{"compound": "HoRhZn", "space_group": "Pnma", "method": "r2SCAN", "states at the Fermi level per eV per atom of its element (Ho 5d)": 0.54, "states at the Fermi level per eV per atom of its element (Rh 4d)": 0.29, "states at the Fermi level per eV per atom of its element (Zn 3d)": 0.008}
{"compound": "RbYbS₂", "space_group": "#166", "method": "r2SCAN+rVV10", "states at the Fermi level per eV per atom of its element (Yb 5d)": 0.007, "states at the Fermi level per eV per atom of its element (Yb 4f)": 1.32, "states at the Fermi level per eV per atom of its element (S 3p)": 0.23}
{"compound": "Ni₄Zn", "space_group": "#166", "method": "r2SCAN", "states at the Fermi level per eV per atom of its element (Ni 3d)": 1.14, "states at the Fermi level per eV per atom of its element (Zn 3d)": 0.009}
{"compound": "Sc₃RuC₃", "space_group": "#63", "method": "r2SCAN", "states at the Fermi level per eV per atom of its element (Sc 3d)": 0.66, "states at the Fermi level per eV per atom of its element (Ru 4d)": 1.18, "states at the Fermi level per eV per atom of its element (C 2p)": 0.34}